compound & space group & case & method & result \\
\hline
tetragonal CdZnTe$_2$ & P$\bar{4}$m2 & uniaxially strained by -0.5% along [100] & DFT (PBE) & energy relative to the unstrained cell 0.068 meV/atom; uniaxial stress, positive in tension -0.185 GPa \\
tetragonal Cu$_{15}$Al$_4$ & P4/mmm & -3% equibiaxial strain in (001) & EAM (force field) & energy relative to the unstrained cell 9.911 meV/atom; mean in-plane stress, positive in tension -4.732 GPa \\